LaAlSn (I41md, #109) was studied in r2SCAN meta-GGA, where its interband ε2 (3 eV) equals 17 and its interband ε2 (5 eV) equals 9.8. Within r²SCAN+rVV10, CsIr2Sb2 (I4/mmm, #139) is found to have an interband ε2 (3 eV) of 6.3 and an interband ε2 (5 eV) of 5.5. Within r²SCAN+rVV10, CsTl2Bi (Pmmn, #59) is found to have an interband ε2 (0.5 eV) of 11, an interband ε2 (0.75 eV) of 6.6, an interband ε2 (1 eV) of 18, an interband ε2 (1.25 eV) of 21, an interband ε2 (1.5 eV) of 22 and an interband ε2 (2 eV) of 16. ordered Ta0.5Nb0.5Zn (P4/mmm, #123) was studied in r2SCAN meta-GGA, where its interband ε2 (0.5 eV) equals 40, its interband ε2 (0.75 eV) equals 30, its interband ε2 (1 eV) equals 22, its interband ε2 (1.25 eV) equals 20, its interband ε2 (1.5 eV) equals 18 and its interband ε2 (2 eV) equals 16. Within r2SCAN meta-GGA, Nb3VMo4 (Pmmm, #47) is found to have an interband ε2 (3 eV) of 19 and an interband ε2 (5 eV) of 19. Rh2NbSn (I4/mmm, #139) was studied in r2SCAN meta-GGA, where its interband ε2 (0.5 eV) equals 40, its interband ε2 (0.75 eV) equals 38, its interband ε2 (1 eV) equals 27, its interband ε2 (1.25 eV) equals 20, its interband ε2 (1.5 eV) equals 20 and its interband ε2 (2 eV) equals 21. Within r2SCAN meta-GGA, La2AgAu3Ge4 (P-4m2, #115) is found to have an interband ε2 (3 eV) of 13 and an interband ε2 (5 eV) of 7.2. Mn2FeAuN (P4/mmm) was studied in r2SCAN meta-GGA, where its interband ε2 (0.5 eV) equals 26, its interband ε2 (0.75 eV) equals 24, its interband ε2 (1 eV) equals 24, its interband ε2 (1.25 eV) equals 19, its interband ε2 (1.5 eV) equals 19 and its interband ε2 (2 eV) equals 18. Within r2SCAN meta-GGA, Sc4RhPd2Au (R-3m, #166) is found to have an interband ε2 (0.5 eV) of 51, an interband ε2 (0.75 eV) of 31, an interband ε2 (1 eV) of 17, an interband ε2 (1.25 eV) of 11, an interband ε2 (1.5 eV) of 7.5 and an interband ε2 (2 eV) of 7.5. Cu3MnSe4 (P-43m, #215) was studied in r2SCAN meta-GGA, where its interband ε2 (0.5 eV) equals 15, its interband ε2 (0.75 eV) equals 15, its interband ε2 (1 eV) equals 9.8, its interband ε2 (1.25 eV) equals 6.4, its interband ε2 (1.5 eV) equals 2.9 and its interband ε2 (2 eV) equals 2.9. Within r2SCAN meta-GGA, CaLaPt2In4 (Amm2, #38) is found to have an interband ε2 (0.5 eV) of 55, an interband ε2 (0.75 eV) of 41, an interband ε2 (1 eV) of 27, an interband ε2 (1.25 eV) of 22, an interband ε2 (1.5 eV) of 22 and an interband ε2 (2 eV) of 19. La2YAu (Imm2, #44) was studied in r2SCAN meta-GGA, where its interband ε2 (3 eV) equals 8.1 and its interband ε2 (5 eV) equals 5.2.